Calculated properties

At the r2SCAN-D4//ωB97X-D3(BJ) level, the gas-phase dissociation SiMe(OMe) → SiMe + OCH3 (remark: not checked against measurements) shows a BDE(0 K) of 4.46 eV.